First-principles data

1. NbWMoS6 (Cm): r2SCAN+D3(BJ) density of states within about 0.4 eV of the Fermi level 0.292 states/eV per atom, highest zone-centre vibration of the computed cell 418.3 cm⁻¹, energy of mixing from W2MoS6 and Nb2MoS6 in the Cm structure 3.324 meV/atom
2. rhombohedral Cd5Mn3Se4Te4 (R3m, rhombohedral), in the Cd5Zn3Se4Te4 lattice: GGA-PBEsol density of states within about 0.4 eV of the Fermi level 0.235 states/eV per atom, spin polarisation near the Fermi level -80.25 %, largest spin moment on one atom 4.373 μB
3. tetragonal Ti2Co3NiAl6 (I4mm, tetragonal), at a pressure of 6 GPa: OFR2 density of states within about 0.4 eV of the Fermi level 0.585 states/eV per atom
4. trigonal HfMoTiN3 (P-3m1, trigonal): HSE density of states within about 0.4 eV of the Fermi level 0.377 states/eV per atom